First-principles data

At the r2SCAN level, an In atom (bonded to 6 O; to 5 O without the defect; 2.68 Å from the defect) (the lower in coupling of 2 such) at interstitial H (charge -1; as a hydroxyl; nearest metals Zn at 2.6 Å, Zn at 2.6 Å, In at 2.7 Å, In at 2.7 Å and Zn at 3.0 Å) in amorphous indium-zinc oxide (1:1 In:Zn) (remark: such values missed their lab check, which had only other elements; a learned potential made the glass; it may ionize in a larger cell; metals trap two of the electrons, and in HSE06 such forms are almost never as stable as charge +1; includes a lasting rearrangement of the glass) shows a nuclear quadrupole interaction constant C_Q(¹¹⁵In) of -171 MHz and an electric-field-gradient (EFG) asymmetry η of 0.20.
At the optB88-vdW//rev-vdW-DF2 level, CH₂CHCH₂-precovered Ir(111) (2.9 CH₂CHCH₂ per nm²) with adsorbed CH₂ (1.03 nm² cell) (remark: the same calculation in rev-vdW-DF2 missed its lab check on clean surfaces; an adsorbed state may be short-lived) shows a coverage-induced change in adsorption energy from the clean surface (positive if weaker) of 0.03 eV.
At the harmonic transition-state theory on r2SCAN+rVV10//rev-vdW-DF2 level, SiH₃N(CH₃)₂* → SiH₂N(CH₃)₂* + H* on Ru/Si-terminated RuSi(110) (CsCl-type) with 12.3 F per nm² already adsorbed (0.97 nm² cell) (remark: the same calculation in rev-vdW-DF2 missed its lab check on clean surfaces' barriers; the surface itself rearranges; the layer rearranges into a lower form than its reference; an adsorbed state may be short-lived; it may split as it lands; the layer has a lower arrangement that the search missed; counts from the reactant's rearranged layer; may include a further rebuilding of the surface; may be too fast, as any rise to the separated fragments isn't counted) shows a log₁₀ of the forward rate constant k_f (s⁻¹) at 200 °C of 7.8, a log₁₀ of the forward rate constant k_f (s⁻¹) at 300 °C of 8.8 and a log₁₀ of the forward rate constant k_f (s⁻¹) at 400 °C of 9.4.
According to r2SCAN, interstitial argon in inverse spinel SnZn₂O₄ in No. 91 (remark: the guest may have taken a host atom's site) has a nearest-neighbour distance d_NN of Ar (neighbour: Zn), charge +2 of 2.56 angstrom.
According to rev-vdW-DF2, Ir in place of one Al atom in the top plane of the Al/Ir-terminated IrAl(110) surface has a signed vertical distance of Ir above the clean slab's top atoms of -0.04 angstrom, a distance of Ir from the ideal lattice position of 0.04 angstrom, a r(Ir–Ir) to the nearest neighbouring Ir atom of 2.66 angstrom, a nearest Ir–Al separation of 2.88 angstrom, a net charge on iridium (Bader partitioning) of -0.33 e and a maximum host-atom displacement of 0.14 angstrom.
According to HSE06-D3(BJ)//r2SCAN+rVV10, the reaction Sn(NMe2)4 → Sn(NMe2)3* + NMe2* (dissociative adsorption) on bare anatase TiO₂(101) (1.16 nm² cell) has a calculated band gap of the thin slab before the reaction step (surface states included) of 4.04 eV, a highest occupied level of the slab relative to the vacuum level before the reaction of -8.58 eV, a pre-reaction slab LUMO (vs. vacuum) of -4.55 eV and a calculated band gap E_g of the thin slab with its surface states in the product-adsorbed configuration of 2.17 eV.
At the transition-state theory on r2SCAN+rVV10 with PBEsol's prefactor level, a single Ta adatom at a B step (with a triangular microfacet) of Pt(111) (remark: this method missed its lab check on barriers; the adatom is metastable, as it's lower once it enters or rearranges the surface; the slab's magnetism may be an artefact) shows a hopping rate per path along the step edge, at its foot, at 25 °C of 110 s⁻¹, a hopping rate per path along the step edge, at its foot, at 100 °C of 13000 s⁻¹, a hopping rate per path along the step edge, at its foot, at 250 °C of 2.9e+06 s⁻¹ and a hopping rate per path along the step edge, at its foot, at 400 °C of 5.9e+07 s⁻¹.
According to r2SCAN, the V_Sc–Ar complex in cubic AlSc in No. 221 (Ar next to 8 Al and 6 Sc) (remark: rough, from a coarse k-mesh) has a relaxation volume of 13.0 Å³.
At the RPBE//rev-vdW-DF2 level, the reaction Si3H8* → SiH3SiHSiH3* + H* on Si-terminated tetragonal WSi2(112) precovered with 9.6 CO per nm² (1.24 nm² cell) (remark: the surface itself rearranges; the layer rearranges into a lower form than its reference; the layer has a lower arrangement that the search missed; counts from the reactant's rearranged layer; the top may be too high, as its layer is in a higher form than the reactant's; the search may have missed a lower arrangement of the layer; may include a further rebuilding of the surface; the layer is metastable; the reactant is unbound in this method, so this means little; the top lies below the separated reactants or products) shows a transition-state energy relative to the adsorbed reactant of 1.73 eV.
According to r2SCAN+rVV10//rev-vdW-DF2, the reaction Si3H8* → SiH3SiH2* + SiH3* on Si-terminated NbSi2(10-12) precovered with 7.8 CH3 per nm² (1.53 nm² cell) (remark: the same calculation in rev-vdW-DF2 missed its lab check on clean surfaces' barriers; the saddle has no imaginary mode on a rigid slab; the surface itself rearranges; the layer rearranges into a higher form than its reference, and a lower one may exist; may include a further rebuilding of the surface; further bonds break past the saddle) has a TS energy vs. gas-phase reactant of 0.77 eV.
At the PBEsol ΔSCF on r2SCAN+rVV10 geometries level, a C atom (bonded to 3 H and O) of intact adsorbed MeOH on aminated (001) surface of monoclinic HfO₂ with 3.8 bridging NH₂ and 3.8 bridging OH groups per nm² (coverage 0.95 per nm²) (remark: not checked against measurements; the surface is metastable, as it has a lower form) shows a C 1s XPS chemical shift from C bound to 3 H and one O in gaseous methanol of -0.80 eV.
According to r2SCAN, Ga-site-doped GaSb (F-43m) with 5.5×10²⁰ Mg atoms per cm³ (3.12% of that sublattice) (periodic array of neutral dopants, at the undoped r2SCAN+rVV10 lattice, no spin-orbit coupling) (remark: not checked against measurements) has a height of the valence-band maximum (VBM) above the Fermi energy of 0.241 eV and an energy difference between the conduction band edge and the Fermi level (E_c − E_F) of 0.771 eV.
At the PBEsol (partly with r2SCAN force constants) + T-matrix and Boltzmann transport level, gadolinium replacing gallium in β-Ga₂O₃ in No. 12 (octahedral Ga site, neutral, 1e20 defects/cm³, axes b < c < a) (remark: the same calculation in r2SCAN missed its lab check) shows an a-axis phonon thermal conductivity at 300 K of 9.27 W/m-K, a b-axis lattice thermal conductivity κ_lat at 300 K of 15.7 W/m-K and a κ_lat normal to the ab plane at 300 K of 11.8 W/m-K.
According to RPBE on r2SCAN+rVV10 geometries, single Na atom on freestanding graphene containing a C monovacancy at 4% biaxial tension (remark: not checked against measurements) has an energy barrier for passing through the monolayer from the landing site of 4.34 eV.
According to HSE06, the complex formed by a lanthanum vacancy and silicon replacing aluminum in rhombohedral perovskite AlLaO₃ (in its lowest form at each charge) (remark: rough, as the host's stress is far from linear; not checked against measurements) has a ΔE_form at ε_vol = -1.5% (hydrostatic), q = -2, E_F at VBM of -132 meV, a ΔE_form at ε_vol = +1.5% (hydrostatic), q = -2, E_F at VBM of 123 meV, a ΔE_form (+2% biaxial strain, (001) plane, q = -2, E_F at VBM) of 189 meV, an E_form(ε = -1%) − E_form(ε = 0), uniaxial σ ∥ [100], q = -2, E_F = E_V, lowest-energy orientation of -202 meV and an E_form(ε = +1%) − E_form(ε = 0), uniaxial σ ∥ [100], q = -2, E_F = E_V, lowest-energy orientation of -22 meV.
According to r2SCAN+rVV10 on rescaled r2SCAN geometries, O trapped at a vacancy of P in MoP in P-6m2 (O next to 3 Mo) (remark: not checked against measurements) has a binding energy E_b between the vacancy and the O interstitial (zero-point vibrations omitted, positive if binding is favourable) of 2.78 eV and an energy released when the vacancy captures an interstitial O atom (positive if exothermic, with r²SCAN zero-point correction) of 2.79 eV.